{"formula": "RaSr2O3", "sg": "P-3m1", "xc": "r2SCAN", "elongation of the equilibrium morphology": 1.011, "particle flatness (Wulff model)": 1, "largest {hkl} Wulff area fraction [%]": 100, "area-weighted mean surface energy from the Wulff construction [J/m2]": 0.46, "5 nm particle formation energy [eV/atom]": -2.708, "sphericity of the equilibrium crystal shape": 0.81}
{"formula": "half-Heusler ZrCoBi", "xc": "r2SCANh", "formation energy [eV/atom]": -0.38}
{"formula": "N3 O2 Zr8", "sg": "C2/m, no. 12", "case": "neutral N vacancy defect (Vac(N))", "xc": "r2SCAN", "M_tot(with vacancy) − M_tot(pristine) [μB]": 0.00}
{"formula": "Nb2 O8 Zn1 Zr1", "sg": "P2/c, no. 13", "xc": "r2SCAN", "formation energy [eV/atom]": -2.92}
{"formula": "Sc1 Te4 Zr2", "sg": "C2/m, no. 12", "xc": "r2SCAN", "density ρ [g/cc]": 6.26, "formation energy with respect to competing phases [meV per atom]": 14, "E_coh [eV/atom]": 4.69, "density of states at the Fermi level [per eV per atom]": 0.47}
{"formula": "Cd4 Se1 Te3", "sg": "Pmm2, no. 25", "xc": "r2SCAN+rVV10", "lowest formation energy of an A_B + B_A antisite defect pair [eV]": 2.08}
{"formula": "Ba1 Nb4 O6(001) slab", "sg": "P4/mmm, no. 123", "case": "slab: large", "xc": "r2SCAN", "E_ads of CO (r2SCAN) [eV]": -0.971}
{"formula": "Ca1 Cu2 Se4 Sn1", "sg": "I-42m, no. 121", "xc": "HSE06", "computed E_g (direct) [eV]": 1.39, "computed band-gap energy (incl. SOC) [eV]": 1.35}
{"formula": "C8 Cu1 V15", "sg": "Cm, no. 8", "case": "isolated Cu solute atom", "xc": "r2SCAN", "enthalpy of solution of the dopant [eV]": 2.37, "dopant solution energy at the solubility limit [eV]": 2.37, "ΔV per solute atom [Å³]": -0.1, "binding energy E_bind between a dopant atom and a vacancy [eV]": 1.34}
{"formula": "Co3 Fe1 Tb2", "sg": "R-3m, no. 166", "xc": "r2SCAN", "atomic volume [Å³/atom]": 15.6}
{"formula": "Hf6 N2 O1(0001) slab", "sg": "P-31m, no. 162", "xc": "r2SCAN", "surface energy [J/m2]": 2.08}
{"formula": "La5 Mo2 O12", "sg": "C2, no. 5", "xc": "r2SCAN+U", "formation energy of a surface O vacancy [eV]": 4.12}
{"formula": "URuGa5", "sg": "P4/mmm", "xc": "r2SCAN", "atomic volume [Å³/atom]": 18.1}
{"formula": "MgAl2GeN4", "sg": "I-42m", "xc": "a fit to the RPA's screening (on r2SCAN's bands)", "inverse screening length [Å⁻¹]": 1.39}
{"formula": "Ge2 Sc1(131) slab", "sg": "Cmcm, no. 63", "xc": "r2SCAN+rVV10", "surface energy [J/m2]": 1.34}
{"formula": "NiBeP", "sg": "Pnma", "case": "(201) surface, slab: large", "xc": "r2SCAN", "ΔE_C* (r2SCAN) [eV]": 4.02, "ΔE_O* (r2SCAN) [eV]": -0.40, "r2SCAN adsorption energy of C relative to that of O [eV]": 4.417}
{"formula": "Ag2 Mg1 Si1 Te4", "sg": "I-4, no. 82", "xc": "r2SCAN", "density ρ [g/cc]": 5.17, "formation energy with respect to competing phases [meV per atom]": 5, "E_coh [eV/atom]": 2.99}
{"formula": "Hf1 Sb1 Zr1(001) slab", "sg": "I4/mmm, no. 139", "case": "slab: large", "xc": "the study of adsorption in BEEF-vdW (on RPBE's structures)", "BEEF-vdW uncertainty in the adsorption energy of CO [eV]": 0.29}
{"formula": "Sb1 Sc6 Se5(10-1) slab", "sg": "C2/m, no. 12", "xc": "r2SCAN", "work function Φ [eV]": 3.26}
{"formula": "Hf5 N4", "sg": "P-3m1, no. 164", "xc": "r2SCAN", "elongation of the equilibrium morphology": 1.07, "particle flatness (Wulff model)": 1, "largest {hkl} Wulff area fraction [%]": 96.3, "area-weighted mean surface energy from the Wulff construction [J/m2]": 1.73, "5 nm particle formation energy [eV/atom]": -1.521, "sphericity of the equilibrium crystal shape": 0.82}
{"formula": "Al1 As1 O3(101) slab", "sg": "Pnma, no. 62", "xc": "band alignment in G0W0 (on r2SCAN's bands)", "G0W0 ionization potential [eV]": 7.40, "G0W0 electron affinity of the most stable surface [eV]": 2.03}
{"formula": "Cu1 Rh2 Zn3", "sg": "Cmmm, no. 65", "xc": "r2SCAN", "shear modulus [GPa]": 72, "Young's modulus of elasticity [GPa]": 191}
{"formula": "V4AlC3 MAX phase", "xc": "OFR2", "formation energy [eV/atom]": -0.63}
{"formula": "O4 Pd2 Y1", "sg": "I41/a, no. 88", "xc": "r2SCAN", "magnetic moment [μB per atom]": 0.00}